DFT results

When CuAgIn2S2Se2 [P1, triclinic] is calculated with DFT-LDA, the energy of mixing from AgInSSe and CuInSSe in the Cc structure is 3.629 meV/atom.